Q: What does CCSD(T)//ωB97X-D3(BJ) give for the gas-phase dissociative ionization e⁻ + InH(NMe3) → InH⁺ + NMe3 + 2 e⁻ (remark: not checked against measurements)?
A: The thermochemical threshold E_th(0 K) is 8.59 eV.

Task: estimate the PBE0-D3(BJ)//ωB97X-D3(BJ) result for electron-impact dissociative attachment of SnF3Br gas forming SnF2Br and F⁻ (remark: not checked against measurements).
Answer: thermochemical threshold E_th(0 K) 1.16 eV

Task: estimate the r²SCAN-D4//ωB97X-D3(BJ) result for the gas-phase dissociative ionization e⁻ + SiH2(NEt2)2 → SiH(NEt2)2⁺ + H + 2 e⁻ (remark: not checked against measurements).
Answer: thermochemical threshold E_th(0 K) 9.00 eV

Q: What does ωB97M-V//ωB97X-D3(BJ) give for the SiH(NSi2H6) + H⁺ + 2e⁻ channel in the electron ionization of gas-phase SiH2(NSi2H6) (remark: not checked against measurements)?
A: The thermochemical threshold E_th(0 K) is 15.65 eV.

Q: What does CCSD(T)//ωB97X-D3(BJ) give for the formation of the C2F5⁺/H⁻ ion pair in electron collisions with free C2HF5 molecules (parent molecule: pentafluoroethane) (remark: not checked against measurements)?
A: The thermochemical threshold E_th(0 K) is 12.95 eV.

Q: What does ωB97M-V//ωB97X-D3(BJ) give for the gas-phase ion-pair formation e⁻ + Hf(OiPr)2 → Hf(OiPr)⁺ + OiPr⁻ + e⁻ (remark: not checked against measurements)?
A: The thermochemical threshold E_th(0 K) is 9.44 eV.

Task: estimate the PBE0-D3(BJ)//ωB97X-D3(BJ) result for the gas-phase dissociative ionization e⁻ + SnCl2(PMe3) → SnCl2⁺ + PMe3 + 2 e⁻ (remark: not checked against measurements).
Answer: thermochemical threshold E_th(0 K) 11.06 eV

Q: What does r²SCAN-D4//ωB97X-D3(BJ) give for the gas-phase dissociative ionization e⁻ + GaMe → Ga + CH3⁺ + 2 e⁻ (remark: not checked against measurements)?
A: The thermochemical threshold E_th(0 K) is 12.65 eV.